Computed values

Within DFT (PBEsol), the (100) facet of D023 zirconium trialuminide (6.0 Å thin film) is found to have a DOS near EF (about ±0.2 eV) of 0.708 states/eV per atom.

Pt2Sn3 in P63/mmc was studied in PW91, where its DOS near EF (about ±0.2 eV) equals 0.322 states/eV per atom.

Within DFT (PBE), the (010) facet of orthorhombic Al3CoRhRu in Amm2, No. 38 (8.3 Å thin film) is found to have a DOS near EF (about ±0.2 eV) of 0.699 states/eV per atom.

Within r2SCAN meta-GGA, WTiO4 in I-4m2 is found to have a DOS near EF (about ±0.2 eV) of 0.292 states/eV per atom.

The (100) facet of tetragonal Al4ZnCu in I422, No. 97 (12.2 Å thin film) was studied in PBE+D3(BJ), where its DOS near EF (about ±0.2 eV) equals 0.393 states/eV per atom.

A (0001)-oriented film of Ag (silver) (approximately 12 Å thick) was studied in DFT (PBEsol) (remark: doubtful), where its DOS near EF (about ±0.2 eV) equals 0.293 states/eV per atom.

A (010) film of CaSb2 (about 9 Å thick, with Mg for the outermost Ca) was studied in DFT (PBE), where its DOS near EF (about ±0.2 eV) equals 0.424 states/eV per atom.

Within r2SCAN meta-GGA, beta-diplatinum silicide is found to have a DOS near EF (about ±0.2 eV) of 0.197 states/eV per atom.

The (001) facet of tetragonal Ni4HfAs2 in P4_2/mnm, No. 136 (9.4 Å thin film) was studied in DFT (PBE), where its DOS near EF (about ±0.2 eV) equals 0.814 states/eV per atom.

Within rVV10, an atomically thin sheet of monoclinic MoWTaS6 in Cm, No. 8 (2-layer) is found to have a DOS near EF (about ±0.2 eV) of 0.333 states/eV per atom.

The (001) facet of orthorhombic WCoP in Pnma, No. 62 (13.4 Å thin film) was studied in r2SCAN meta-GGA, where its DOS near EF (about ±0.2 eV) equals 0.588 states/eV per atom.

Within DFT (PBEsol), the (11-20) facet of hexagonal NbTaP2 in P-6m2, No. 187 (8.2 Å thin film) (remark: doubtful) is found to have a DOS near EF (about ±0.2 eV) of 0.472 states/eV per atom.